First-principles data

Compound & Space group & System & Theory & Remark & Calculated band gap [eV] & observed \\
\hline
antifluorite sodium selenide & - & - & PBEsol & - & 2.0 & - \\
YAg intermetallic & No. 221 & - & HSE06 & - & 0.0 & band gap 0 eV (B2 (CsCl type), a metal, no gap) \\
FrTl2NbS4 & I-42m & +1.6% uniaxial strain along [110], other dimensions held & r2SCAN & - & 2.9 & - \\
thallium lead sulfide Tl$_{2}$Pb$_{2}$S$_{3}$ & No. 12 & - & r2SCAN+rVV10 & - & 0.5 & - \\
indium antimonide-I & - & uniaxial strain ε = -1% along [110] & HSE06 & doubtful: the k-mesh, or the interpolation on it, may be too coarse & 0.3 & unstrained InSb (sphalerite, F-43m): band gap 0.17 eV (300 K, direct) \\
ordered Sc$_{0.5}$In$_{0.5}$N & No. 129 & - & SOGGA11 & - & 0.7 & - \\
cesium lithium zinc sulfide CsLiZnS$_{2}$ & No. 119 & - & HISS+SOC & - & 4.2 & - \\
ordered ZnSe$_{0.125}$Te$_{0.875}$ & No. 156 & -2% equibiaxial strain in (10$\bar{1}$0) & HSE06 & - & 1.6 & - \\
Ga$_{2}$Al$_{2}$GeAs$_{2}$Se & No. 5 & - & r2SCAN+D3(BJ)-ATM+SOC & - & 1.5 & - \\
BaMgNa2V2O8 & P-3 & - & HSE06 & - & 5.7 & - \\
MgInAlTe4 & I-4 & - & rev-vdW-DF2 & - & 1.2 & - \\
silver cadmium gallium telluride AgCdGaTe$_{3}$ & No. 1 & - & B3LYP & - & 0.8 & - \\
InGa$_{3}$PBi$_{3}$ & No. 38 & - & HSE06 & - & 0.0 & - \\
Na2Al2SeS3 & P1 & - & HSE06 & - & 4.2 & - \\
ZrSrSi$_{2}$O$_{7}$ & No. 5 & keeping the SrZrGe$_{2}$O$_{7}$ lattice & HSE06 & - & 6.0 & - \\
Cu2CdSnSSe3 & Cm & - & r2SCAN & doubtful: the gap is so narrow that the bands may be crossed or inverted & 0.1 & - \\
silver metaphosphate & No. 12 & keeping the AgAsO$_{3}$ lattice & PBEsol & - & 0.5 & - \\
ordered Mg$_{0.5}$Zn$_{0.5}$O & No. 141 & keeping the MgNiO$_{2}$ lattice & HSEsol & - & 4.1 & Mg0.5Zn0.5O (alloy): band gap 4.5 eV (film) \\
BaCaPdCd & R3m & - & HSE06 & - & 0.0 & - \\
ordered Ba$_{0.5}$Sr$_{0.25}$Ca$_{0.25}$O & No. 10 & - & HSE06 & - & 3.6 & - \\
FrK4Br5 & Immm & +1.2% uniaxial strain along [010] & r2SCAN & - & 4.7 & - \\
Pd4Al7In & P-43m & - & LDA & - & 0.0 & - \\
MgPtPdSn intermetallic & No. 216 & keeping the MgPtPdAl lattice & HSE06 & - & 0.0 & - \\
PtAsO$_{2}$F$_{6}$ & No. 65 & - & vdW-DF2 & - & 0.0 & - \\
TaVSn2 & I4mm & at 3 GPa & HSE06 & - & 0.0 & - \\
Mn$_{3}$Pb intermetallic & No. 99 & - & HSE06 & - & 0.0 & - \\
NbPt intermetallic & No. 10 & - & HSE06 & - & 0.0 & NbPt (phase not stated): band gap 0 eV (a metal, no gap) \\
silver magnesium gallium oxide AgMg$_{2}$GaO$_{4}$ & No. 121 & - & HSE06 & - & 2.4 & - \\
ordered CdSnS$_{0.5}$Se$_{1.5}$ & No. 25 & keeping the Pb$_{2}$Sn$_{2}$SSe$_{3}$ lattice & HISS & - & 0.7 & - \\
Ta$_{2}$Co intermetallic & No. 140 & +1% equibiaxial strain in (110) & optB88-vdW & - & 0.0 & unstrained Ta2Co (C16, I4/mcm): band gap 0 eV (a metal, no gap) \\
thallium hexafluoroantimonate & No. 166 & - & DD-RSH-CAM & - & 7.9 & - \\
ordered Zr$_{0.5}$Ti$_{0.5}$S$_{2}$Br$_{1.5}$Cl$_{0.5}$ & No. 1 & - & rVV10 & - & 0.9 & - \\